DFT results

1. CsCl-type CuPd: GGA-PBEsol mean free path le of conduction electrons at 300 K 27.39 nm
2. B2 CuY: GGA-PBEsol mean free path le of conduction electrons at 300 K 6.685 nm
3. rock-salt lanthanum monotelluride, P = 3 GPa: r²SCAN mean free path le of conduction electrons at 300 K 5.704 nm
4. C15 Ir2La: r²SCAN mean free path le of conduction electrons at 300 K 6.698 nm
5. α-calcium, [001], [110] shear strain component = +3%: GGA-PBEsol mean free path le of conduction electrons at 300 K 16.70 nm
6. rock-salt ScS (space group Fm-3m), +2.25% uniaxial strain along [110]: GGA-PBEsol mean free path le of conduction electrons at 300 K 2.977 nm
7. CsCl-type YRh: GGA-PBEsol mean free path le of conduction electrons at 300 K 22.14 nm
8. hexagonal tantalum diboride: GGA-PBEsol mean free path le of conduction electrons at 300 K 6.642 nm